| Crystal | System | Method | Remark | Result |
|---|---|---|---|---|
| thermal ALD of Ru on Ru(0001) from Ru(C6H6)(tmm), then O2, then NH3 | doses: 10 Pa for 2 s then 100 Pa for 10 s then 100 Pa for 10 s, with 5 s purges, tmm: trimethylenemethane | a mean-field microkinetic model on optB88-vdW//rev-vdW-DF2 (worse than guessing on published processes) | this model missed its lab check; the model has no sink for the precursor's carbon, so any that stays limits growth; no growth of Ru, with solid RuO2 favoured; that may be false, as this functional puts deposition too far uphill; the lack of growth may be false, as a ligand can't leave in the model; the cycles swing, perhaps falsely, and their mean is taken | net Ru GPC at 200 °C 0.030 atoms/nm² |
| ABC-type thermal ALD of RuSi (A = RuCl4, B = SiCl4, C = H2) on the Ru/Si termination of CsCl-type RuSi(110) | doses: 10 Pa for 2 s then 100 Pa for 10 s then 100 Pa for 10 s, with 5 s purges | a mean-field microkinetic model on rev-vdW-DF2 (worse than guessing on published processes) | this model missed its lab check; growth from the precursor alone may be false; unlimited, CVD-like growth from an endless supply of gas, off the film's composition; the outcome rests on a by-product's vapour pressure, which is very unsure | net Ru GPC at 400 °C 25 atoms/nm²; net Si GPC at 400 °C 0.00 atoms/nm² |